Simulation summary

ZrN(100) at zero adsorbate coverage, etch step *Zr + *NH2 + HBr(g) → *Zr-Br + NH3(g) (HBr turning NH2 into NH3; once the site has reacted with 2 HBr), lateral cell area of 1.36 nm² | r²SCAN+rVV10 (remark: other bonds change too) | bond length of the newly formed Zr–Br bond in the product state: 3.02 Å